Computed values

Compound; Case; Method; Remark; Maximum bond angle θ(F-Zr-N) [degrees]
gaseous ZrF4(NH3)⁻; doublet, anion of: amminetetrafluorozirconium; ωB97X-D3(BJ); the ion is at best metastable; 166